Calculated properties

compound  space group  system  functional  remark  result
tetragonal BaSrIr2Si2  #99  -  r²SCAN+rVV10  -  main component Vzz of the EFG tensor at Ir 10.8 ×10²¹ V/m²; asymmetry parameter of the electric field gradient at Ir 0.12; Ir quadrupolar coupling constant CQ (absolute value) 213 MHz; frequency of the uppermost Ir NQR line 107 MHz
orthorhombic BaAuSF  #67  -  r2SCAN  -  Au quadrupolar coupling constant CQ (absolute value) 566 MHz; frequency of the uppermost Au NQR line 303 MHz
tetragonal HfMnPd14  #123  -  r²SCAN + SOC  -  magneto-crystalline anisotropy energy density K_MCA -0.017 MJ/m³; MAE -0.025 meV per magnetic atom
junction between AlPSb (62.5% Sb) and GaPSb (68.75% Sb) grown on InP(110)  -  -  HSE06 + SOC  -  CBO (second layer − the first layer) 0.020 eV
Ba3Sn2O7  I4/mmm  Cl on O's site, site 4e at 0 0 0.31, in the growth that favours it most  r²SCAN with HSE06 band edges  further charges may be stable  defect formation energy E^f for a mid-gap Fermi level 0.51 eV
orthorhombic samarium nickelate  -  -  r²SCAN+U  4f levels left out  theoretical energy gap 0.21 eV
trigonal Na2OsCdH6  #164  -  r2SCAN  -  main component Vzz of the EFG tensor at Os 19.9 ×10²¹ V/m²; asymmetry parameter of the electric field gradient at Os 0.00
CaCu3Ru4O12  Im-3  -  r2SCAN  -  spin-wave stiffness 405 meV Å²; exchange stiffness parameter 4.0 pJ/m
Lu(CH3ON)2(HCO2)3  C2  -  r2SCAN  -  rms atomic displacement of nitrogen per Cartesian direction at 298 K 0.167 Å; rms atomic displacement of hydrogen per Cartesian direction at 298 K 0.243 Å; rms atomic displacement of lutetium per Cartesian direction at 298 K 0.091 Å; rms atomic displacement of carbon per Cartesian direction at 298 K 0.134 Å; rms atomic displacement of oxygen per Cartesian direction at 298 K 0.138 Å
tetragonal ZrO2(101)/Bi2Te2S(0001)  -  -  r²SCAN+rVV10 with HSE06 band edges  this method missed its lab check  CBO (film − the substrate) 2.92 eV
rhombohedral HfNb3Co8  #160  -  r²SCAN + SOC  -  μ_orb of Hf (spins ∥ c) -0.019 μ_B; Hf orbital magnetic moment (spin quantization axis along a) -0.019 μ_B
tetragonal Ag2InAlSe4  #82  -  GW (G0W0@r²SCAN)  -  theoretical Eg (direct) 1.91 eV; theoretical Eg^SOC 1.87 eV; theoretical smallest same-k valence-to-conduction gap with SOC 1.87 eV
monoclinic Na8Ga2O7  #14  Co_Ga defect, reduced coordinates (0.19, 0.72, 0.15), position 4e  r²SCAN with HSE06 band edges  -  double donor level (2+/1+) above Ev 0.06 eV; double donor level (2+/1+) below Ec 3.92 eV; acceptor level (0/1-) below Ec 0.49 eV
Li4FeIrO6  C2  -  r²SCAN+U shifted to the HSE06 gap  -  refractive index at 589 nm 1.08
tetragonal Ti2Ni2GaSb  #122  C_Sb defect  HSE06  further charges may be stable  transition level (1+/1-) above Ev 0.15 eV; transition level (1+/1-) below Ec 0.56 eV
monoclinic La2Ir2Ga  #15  193Ir Mössbauer spectrum  r2SCAN  -  quadrupolar splitting for Ir 6.31 mm/s; main component Vzz of the EFG tensor at Ir 37.8 ×10²¹ V/m²; asymmetry parameter of the electric field gradient at Ir 0.72